First-principles data

Q: What does r2SCAN give for Mn(Al) in cubic nickel monoaluminide in Pm-3m (CsCl type structure, 108-site supercell) (remark: not checked against measurements; the lone C has another site of nearly the same energy)?
A: The site preference energy (by which it's more stable than Mn on Ni's site, with the chemical potentials of the host's elements equally far below the pure elements') is 0.54 eV.